H–Ge(100)(2×1) with one Ge–H bond per dimer atom, surface Ge atom (bonded to 3 Ge, and to Sn of the adsorbate; level with the adsorbate-free surface's top heavy atom) beside the adsorbed product of the step Ge-H* + Sn(NMe2)4 → Ge-Sn(NMe2)3* + HNMe2, adsorbate coverage of 0.78 per nm² / HSE06 ΔSCF on r²SCAN+rVV10 geometries (remark: its lab check passed, but had no case like this; a 3p hole stands in for the 3d one; the product may have lower forms) / Ge 3d5/2 BE (vs. E_vac of the adsorbate-free surface, one-point calibration to experiment): 33.77 eV / ΔBE(Ge 3d5/2) vs. the substrate peak: 0.07 eV